Computed values

wurtzite mercuric telluride (space group P6_3mc, hexagonal) | r2SCAN+rVV10 | B/G 3.35 | longitudinal sound velocity v_L 2.76 km s⁻¹ | v_t 1.28 km s⁻¹ | average sound velocity 1.44 km s⁻¹ | Θ_D 131 K | κ_L,min 0.28 W/mK [measured: HgTe (F-43m): longitudinal speed of sound 2.76 km/s (298 K); HgTe (sphalerite, F-43m): Debye temperature 142 K (0 K)]
SnZr2Th (space group Cmcm, orthorhombic) | DFT (r2SCAN) | electron count per formula unit in the interstitial region 0.17
AlInPd2Ni2Ti2 (space group P-4m2, tetragonal) | DFT (r2SCAN) | spectral position of the reflectivity minimum 670 nm | reflectivity at the dip wavelength 46 %
Cs3Ag3As2 (space group R-3m) | r2SCAN+rVV10 | principal EFG component V_zz at the Ag site -20.7 ×10²¹ V/m² | EFG asymmetry parameter η at the Ag site 0.14 | principal EFG component V_zz at the As site 3.36 ×10²¹ V/m² | EFG asymmetry parameter η at the As site 0.00 | magnitude of e²qQ/h at the As site 25.3 MHz | highest zero-field quadrupole resonance frequency of the As nuclei 12.6 MHz